Simulation summary

Crystal, Symmetry, Case, Theory, Remark, Result
interstitial H near the Al2O3/In0.5Ga0.5As(110) interface, -, "8.0 Å into the In0.5Ga0.5As from interface 2, the lower (110) face of In0.5Ga0.5As against Al2O3, bonded to 1 As at charge +1, bonded to 1 Ga at charge -1, Fermi level at the VBM of In0.5Ga0.5As, against H2 molecules", r2SCAN, one site in one model; its depth differs with its charge; not checked against measurements, formation energy (q = +1) 0.83 eV; formation energy (q = -1) 1.72 eV
attack of OH⁻ in water that breaks the Si-Si bond of Si(OSiH3)(SiH3)2-SiH3 (a model cluster for native-oxide-covered silicon), -, "1 M etchant, 3 more waters treated explicitly, associative channel", ωB97M-V/SMD//B3LYP-D4, this method missed its lab check; the change with temperature is unreliable, log10 of the per-bond transition state theory rate in s⁻¹ at 80 °C in 1 M etchant 6.7
zircon-type HfSiO4, -, "Al-Ti pair (Al_Si–Ti_Hf), charge 0, spin 1/2, about Cs symmetry, nucleus: Hf with 8 O at 2.10 to 2.41 Å, 2.41 Å from the atom with the most spin", PBEsol on HSE06 geometries, -, spin density integrated over the atom's Voronoi cell -0.007 electrons
gaseous SbCl3(SMe2)⁺, -, "doublet, in loosely held pieces, cation of: trichloro(dimethyl sulfide)antimony", ωB97X-D3(BJ), -, net atomic charge of antimony in the Hirshfeld scheme 0.60 e; lowest net atomic charge on Cl from Hirshfeld population analysis -0.13 e; highest q_Hirshfeld among the Cl atoms -0.12 e; Hirshfeld spin population ρ_spin(Sb) 0.01; lowest Hirshfeld atomic spin density among the Cl atoms 0.00; maximum Hirshfeld Nα − Nβ on one Cl atom 0.12
clean Si(001)-2×1, -, "reaction PH2C(CH3)3(g) → PHC(CH3)3* + H* (dissociative adsorption) at neighbouring atoms of two dimers in one row (bare Si and bare Si), 2.36 nm² cell", HSE06-D3(BJ)//r2SCAN+rVV10, r2SCAN+rVV10 missed its lab check on barriers; the path was followed in a higher electronic state, forward reaction barrier from the adsorbed state 0.80 eV
CuBr(110), -, "reaction Cu(NH3)2* + Br* → Cu vacancy + CuBr(NH3)2(g) at a top Cu atom (originally bonded to 3 Br), 1.78 nm² surface cell", r2SCAN+rVV10, "not checked against measurements; a state is an ion pair, not a neutral adsorbed molecule; the whole slab distorted, so it may not be the real surface", etch product desorption energy 2.32 eV
cubic Pt, Fm-3m, "B step edge (close-packed, triangular microfacet) on the (111) face, obtained from the unreconstructed stepped (553) surface with single-layer steps and 10.4 Å terraces", r2SCAN+rVV10 on rescaled PBEsol geometries, this method missed its lab check, step energy per repeat unit along the edge 303 meV; ledge energy per unit length 108.8 meV/Å
BCl3 on the bare surface of amorphous HfO2, -, "coverage 0.84 per nm², reacted: split into BCl2 (on Hf and O) and Cl (on Hf), 1 B-Cl bond opened", HSE06-D3//r2SCAN+rVV10, "not checked against measurements; one small patch, and a learned potential made the glass; other products may be lower", reactive adsorption energy relative to the gas-phase molecule (negative = exothermic) -3.53 eV
gaseous SiCl3(NSi2H6), -, name: trichloro(disilylamino)silane, binary-encounter-Bethe (BEB) theory on G0W0 levels//ωB97X-D3(BJ), not checked against measurements, ⟨σ_ion v⟩ for Maxwellian electrons at kT_e = 2 eV 3.5e-16 m³/s; ⟨σ_ion v⟩ for Maxwellian electrons at kT_e = 3 eV 3.7e-15 m³/s; ⟨σ_ion v⟩ for Maxwellian electrons at kT_e = 5 eV 2.8e-14 m³/s; ⟨σ_ion v⟩ for Maxwellian electrons at kT_e = 10 eV 1.6e-13 m³/s
amorphous indium-gallium oxide (1:2 In:Ga), -, "Ga atom (bonded to 4 O; 3.83 Å from the defect) at an O vacancy (charge 0; the missing O was bonded to 1 In and 2 Ga; nearest metals Ga at 1.7 Å, In at 1.8 Å, Ga at 2.4 Å, Ga at 3.4 Å and Ga at 3.4 Å)", LAK on r2SCAN geometries, such values missed their lab check; a learned potential made the glass; it may ionize in a larger cell, ⁷¹Ga NMR quadrupolar coupling parameter C_Q 15.9 MHz
cubic AuAl2, Fm-3m, "isolated 0.64 nm thick (110) slab, thickness of 3 atomic planes", r2SCAN, -, density of states at the Fermi level 0.400 states/(eV atom)
bare Mo(110), -, "band of the symmetric Si-C stretch of CH3 bonded to Mo and Si (one mode per cell) at the reacting site before the step Cl* + SiMe3* → SiMe3Cl (earlier: SiMe3Cl dissociates at its bond to Cl), 1.1 nm² cell", r2SCAN+rVV10, -, average interatomic distance in the bonds that stretch 1.917 Å; bond-parallel Cartesian force constant k∥ between the two bonded atoms 10.0 eV/Å²
monoclinic ZrO2, -, "Ga-F pair (Ga_Zr–F_i), charge -1, spin 1/2, about C1 symmetry, nucleus: O with 3 Zr at 2.05 to 2.11 Å, 4.59 Å from the atom with the most spin", HSE06, this charge is never the stable one, p-orbital spin population in the atom's PAW sphere 0.014 electrons
oxidative addition reaction W(CO)5 + GeH4 → WH(GeH3)(CO)5 in the gas phase, -, -, PBE0-D3(BJ) on a saddle from the learned potential OrbMol-v2, not checked against measurements; DFT didn't confirm this saddle, Eel(TS) − Eel(separated reactants) for singlet step 2 of 2 164.0 kJ/mol
bare Ru(0001) surface, -, "band of the antisymmetric Ti-Cl stretch of Cl bonded to Ru and Ti (one mode per cell) at the reacting site after the step TiCl4 → TiCl3* + Cl*, cell area 1.0 nm²", rev-vdW-DF2, such values missed their lab check in r2SCAN+rVV10; the product may have lower forms, harmonic frequency ω 345 cm^-1
saturated AlN(10-10) with one Al–OH bond per topmost Al and one N–H bond per topmost N, -, "band of the antisymmetric Al-N stretch of NH bonded to three Al (one mode per cell) at the reacting site after the step O-H* + HfCl4 → O-HfCl3* + HCl, cell area 0.9 nm²", PBEsol, "not checked against measurements; the product may have lower forms; rough, from few k-points", sum of the two in-plane components of the infrared intensity per cell 170 km/mol